First-principles data

When ordered InP0.25As0.75 in Pm, monoclinic is calculated with optPBE-vdW, the ΔE_f is -0.2 eV/atom. When Ti6PdSn2 in P-62m, hexagonal is calculated with optB88-vdW (remark: doubtful: it includes the strain energy of another functional's geometry), the ΔE_f is -0.2 eV/atom. We ran MS1 on PdAgC2 in P63/mmc and found that its ΔE_f is 1.7 eV/atom. We ran r2SCAN+D3(BJ) on NaTlO in R-3m and found that its ΔE_f is -1.1 eV/atom. We ran PET-MAD-S 1.6 (machine-learned potential) on SiC2As4 in Pn-3m, cubic and found that its ΔE_f is 1.6 eV/atom. When AgGa2BiTe2 in I-4m2, tetragonal is calculated with r2SCAN meta-GGA, the ΔE_f is -0.2 eV/atom. We ran TPSS on ordered MoSi0.5Ge0.5 in Pmmm, orthorhombic (remark: doubtful: it includes the strain energy of another functional's geometry) and found that its ΔE_f is 0.0 eV/atom. We ran DFT-LDA on Sn4Ge7C in P3m1 (remark: doubtful: it includes the strain energy of another functional's geometry) and found that its ΔE_f is 0.4 eV/atom. When TaPt2 in Immm, orthorhombic is calculated with r2SCAN meta-GGA, the ΔE_f is -0.8 eV/atom. When SnPb2S2I2 in C2/m, monoclinic is calculated with HSE06 hybrid DFT, the ΔE_f is -0.6 eV/atom. When NbNiSi2 in P4/nmm, tetragonal is calculated with r2SCAN meta-GGA, the ΔE_f is -0.6 eV/atom. We ran rev-vdW-DF2 on Cu2Al2Se3S in C2, monoclinic (remark: doubtful: it includes the strain energy of another functional's geometry) and found that its ΔE_f is -0.7 eV/atom. We ran LAK on InAl3AsBi3 in Amm2, orthorhombic (remark: doubtful: it includes the strain energy of another functional's geometry) and found that its ΔE_f is -0.1 eV/atom. When Au2AgCuIn2 in C2, monoclinic is calculated with r2SCAN meta-GGA, the ΔE_f is -0.1 eV/atom. When PrNiSi in P4/nmm, tetragonal is calculated with SevenNet-0 (machine-learned potential), the ΔE_f is -0.7 eV/atom. When Sr3OSe2 in P-3m1 is calculated with TM, the ΔE_f is -2.2 eV/atom. When NaH2I in P2_1/m, monoclinic is calculated with r2SCAN+D4, the ΔE_f is -0.8 eV/atom. We ran WC on MgCdGe2P3As in P1 and found that its ΔE_f is -0.2 eV/atom. We ran BEEF-vdW on Ta2NbN3 in P6_3/mmc, hexagonal and found that its ΔE_f is -0.9 eV/atom. When VCr2 in Fd-3m, cubic is calculated with RPA@r2SCAN, the ΔE_f is 0.1 eV/atom. When Pd5Tl in Cmmm, orthorhombic is calculated with HSE06 hybrid DFT, the ΔE_f is -0.3 eV/atom. We ran DFT (PBEsol) on Y4PNS2 in P2/m and found that its ΔE_f is -1.9 eV/atom. We ran MS2 on NiCuIn in F-43m and found that its ΔE_f is 0.2 eV/atom. When Ca2HfZrAs4 in P2/m, monoclinic is calculated with MS-PBEl, the ΔE_f is -1.2 eV/atom.